Computed values

ordered BaS₀.₂₅Se₀.₇₅ (space group No. 166) / HSE06 / calculated bandgap energy 2.85 eV
ordered HfS₁.₅Se₀.₅ (space group No. 6), two-dimensional structure, 4 layers / HISS+SOC / calculated bandgap energy 1.86 eV